DFT results

Task: estimate the optB88-vdW result for SiH2(NMe2)2 adsorbed on bare C54-TiSi2(001) (coverage 0.64 per nm², intact) (remark: the thin slab distorts; the surface is metastable, as it has a lower form).
Answer: shortest bond from adsorbate N to surface Ti 2.20 Å